[r²SCAN] gadolinium nitride in Fm-3m, cubic: Young's modulus (Y) = 276 GPa
[r²SCAN] Sr₁₀GaGe₅ in I422, tetragonal: E_hull (compound itself excluded from the hull) = 48 meV per atom, D(E_F) = 0.57 per eV per atom
[r2SCAN+rVV10] Hf16Ta2CdGa4C12Bi4 in P-3m1: particle elongation (Gibbs–Wulff construction) = 1, equilibrium morphology flatness = 10.02, largest {hkl} Wulff area fraction = 84 %, surface energy weighted by Wulff facet area fractions = 0.59 J m-2
[r²SCAN] Sr4Ru4O11 in Pm: calculated energy gap = 0.00 eV